a-InGaZnO4 at a low density of 4.75 g/cm³, O atom (bonded to 1 In, 1 Ga and 2 Zn at 1.82 to 2.40 Å), defect-free, quenched sample 7 by LAK on r2SCAN geometries (remark: such values missed their lab check; a learned potential made the glass) → nuclear quadrupole coupling constant C_Q of ¹⁷O 2.53 MHz